1. gas-phase reaction TaF5(CO) → TaF5 + CO: PBE0-D3(BJ) Ta-C distance to the leaving ligand in the reactant 2.504 Å, total Wiberg-Mayer bond order to the leaving ligand 0.29, relaxed force constant of the bond that breaks 50 N/m, Bader charge on the leaving ligand in the reactant 0.07 e, electronic dissociation energy to unrelaxed fragments 61 kJ/mol
2. the gas-phase reaction Ta(tBu)F4 → TaF4 + tBu: PBE0-D3(BJ) Ta-C distance to the leaving ligand in the reactant 2.139 Å, total Wiberg-Mayer bond order to the leaving ligand 0.86, relaxed force constant of the bond that breaks 201 N/m, Bader charge on the leaving ligand in the reactant -0.28 e, electronic dissociation energy to unrelaxed fragments 327 kJ/mol